DFT results

PBE predicts that monoclinic Rb2Cd8As5P [Pm] has a ρ of 5.495 g/cc, an average nearest-neighbor distance ⟨d_NN⟩ of 2.800 Å, an a-axis lattice constant of 7.852 Å, a cell length b of 4.536 Å, a length of lattice vector c of 12.79 Å and a conventional-cell β of 101.8 degrees. PBE predicts that monoclinic Pb4MoWO10 [Cm] has a ρ of 7.041 g/cc, an average nearest-neighbor distance ⟨d_NN⟩ of 1.998 Å, an a-axis lattice constant of 14.40 Å, a cell length b of 5.951 Å, a length of lattice vector c of 7.527 Å and a conventional-cell β of 111.9 degrees.